Simulation summary

Crystal & Space group & Case & Functional & Ionization potential (IP) [eV] & experiment \\
\hline
Bi$_2$O$_2$Se & I4/mmm, no. 139 & (101) surface plane, film 11.1 angstroms in thickness & PBE & 4.34 & Bi2O2Se (I4/mmm): ionisation energy 5.1 eV (n-type, valence band level) \\